| Formula | System | Functional | Remark | E$_{ads}$ (negative for stable adsorption) [eV] |
|---|---|---|---|---|
| H$_2$S adsorbate on θ-TaN(0001) with 100% NH occupancy of the next N layer sites | coverage 1.12 per nm², intact | RPA@PBEsol//r2SCAN+rVV10 | not checked against measurements; an idealized termination | -0.17 |